formula	system	theory	remark	transition-state energy relative to the separated reactants [eV]	energy barrier with respect to the adsorbed state [eV]
amorphous SiO2 with 4.1 OH/nm²	reaction O-[C5H13O2Si]* + MoO2Cl2 → O-MoOCl2(O[C5H13O2Si])* at a full inhibitor layer of trimethoxy(propyl)silane (bound by Si(nPr)(OMe)3 + H* → SiC5H13O2* + CH4O; 2.8 per nm²), less one molecule per cell,, cell footprint 1.45 nm²	ωB97M-V//r2SCAN+rVV10	not checked against measurements; from a constrained structure, not a true saddle; one patch of a glass that a learned potential made; the slab has a lower form; the true top may be higher	0.39	1.24